DFT results

LiTl2TaS4 (C2) by r2SCAN+rVV10 → heat of formation -0.94 eV/atom
Ba2Ag3SnBi4 (P-4m2) by r2SCAN+rVV10 → heat of formation -0.43 eV/atom
Ba6RhAg2Au (P21/c) by DFT (r2SCAN) → heat of formation -0.33 eV/atom
tricalcium phosphate (P2₁/c) by DFT (r2SCAN) → heat of formation -3.08 eV/atom; vs measured: formation enthalpy -4109.9 kJ/mol (α, single crystal, 298 K)
Nb₃P₂ (Pnma) by DFT (r2SCAN) → heat of formation -0.98 eV/atom
Pd₈TeSe₂ (C2/m) by DFT (r2SCAN) → heat of formation -0.19 eV/atom
PdAu₂Zn₆ (Immm) by DFT (r2SCAN) → heat of formation -0.21 eV/atom
Y₂FeIn₈ (P4/mmm) by DFT (r2SCAN) → heat of formation -0.36 eV/atom
KMnOsO₆ (P312) by DFT (r2SCAN) → heat of formation -1.54 eV/atom
Rb₂KOsO₄ (I4/mmm) by DFT (r2SCAN) → heat of formation -1.51 eV/atom
AlTaW₂O₈ (P2/c) by r2SCAN+U → heat of formation -2.59 eV/atom
C₁₃H₁₁ClN₂O₂ (P1̄) by r2SCAN+rVV10 → heat of formation -0.20 eV/atom
Rb₃Dy₂TmO₆ (C2/m) by DFT (r2SCAN) → heat of formation -3.00 eV/atom
Hf₂Ag₃In₂ (C2/m) by DFT (r2SCAN) → heat of formation -0.08 eV/atom
NiRh₂B (Pnma) by DFT (r2SCAN) → heat of formation -0.22 eV/atom
BaY₂Pt₉ (R3̄m) by DFT (r2SCAN) → heat of formation -0.91 eV/atom
CsDyMnBr₆ (P312) by r2SCAN+U+rVV10 → heat of formation -1.82 eV/atom
LaRhBi₂ (P4/nmm) by r2SCAN+rVV10 → heat of formation -0.73 eV/atom
C₁₀H₁₆N₄Se₃ (P2₁) by r2SCAN+rVV10 → heat of formation -0.05 eV/atom
Cs8ZrMo6O24 (C2/m) by DFT (r2SCAN) → heat of formation -2.39 eV/atom
WRh₄Pt₄ (P1) by DFT (r2SCAN) → heat of formation -0.17 eV/atom
CoNiGa₂ (P4/mmm) by DFT (r2SCAN) → heat of formation -0.29 eV/atom
LiTlUS₃ (Cmcm) by DFT (r2SCAN) → heat of formation -1.43 eV/atom
Y5GeSe4 (Immm) by DFT (r2SCAN) → heat of formation -1.89 eV/atom
YTaCo2 (P4/mmm) by DFT (r2SCAN) → heat of formation -0.14 eV/atom
Pd₃Cu₂Au₃ (Immm) by DFT (r2SCAN) → heat of formation -0.14 eV/atom
Rb2LiVO4 (Cmc21) by DFT (r2SCAN) → heat of formation -2.44 eV/atom
Ca₃Au₂Zn (P4/mmm) by DFT (r2SCAN) → heat of formation -0.61 eV/atom
In6SbO12 (R-3) by DFT (r2SCAN) → heat of formation -1.69 eV/atom
C₉H₁₂N₆OS (P1̄) by r2SCAN+rVV10 → heat of formation -0.16 eV/atom
AcHg₂Al₂ (P4/nmm) by DFT (r2SCAN) → heat of formation -0.44 eV/atom
LaSmCr2O8 (I-4m2) by r2SCAN+U → heat of formation -2.77 eV/atom